Simulation summary

At the r2SCAN+rVV10 level, CO on the GaN(10-10) surface, terminated by F on the outermost Ga and H on the outermost N, one per atom (1.01 intact molecules per nm²) shows a sum of the net atomic Bader charges over the adsorbate of 0.02 e and a change in vacuum level on adsorption of -0.14 eV.
According to r2SCAN+rVV10, perovskite SrZrO3 with 2 Sn for Zr in 8 formula units (one quasi-random cell, stress-free, space group P21/m) (remark: not checked against measurements) has an effective coordination number (ECoN) of Sn of 6, a maximum Sn displacement from the ideal position of 0.00 angstrom, an average Zr bond length of 2.092 angstrom, a minimum bond length around Zr of 2.085 angstrom, an effective coordination number (ECoN) of Zr of 6 and a maximum Zr displacement from the ideal position of 0.00 angstrom.
According to ωB97M-V/SMD//B3LYP-D4 with no outer waters, [Hg(C₂H₄NO₂)(OH)(H₂O)]⁰(aq) (distorted seesaw, singlet, ligand bound by 1 amine N and 1 carboxyl O; ligand, in any protonation state: glycinate) has an E_HOMO of -9.882 eV, an energy of the lowest unoccupied molecular orbital (which may be diffuse) of 0.323 eV, an implicit-solvent free energy of solvation of -183.9 kJ mol⁻¹ and a net dipole moment of 14.06 D.
At the r2SCAN ΔSCF on r2SCAN+rVV10 geometries level, a C atom (bonded to 3 H and Si; one of 5 alike) of intact adsorbed SiMe3(NHSiMe3) on clean monoclinic HfO₂(001) surface (adsorption density 0.95 nm⁻²) (remark: its lab check passed, but had no case like this; the surface is metastable, as it has a lower form; at best metastable, as a reacted form is lower; a bond of the surface opens) shows a C 1s binding energy (referenced to the vacuum level of the adsorbate-free surface, calibrated to one measured line) of 289.60 eV.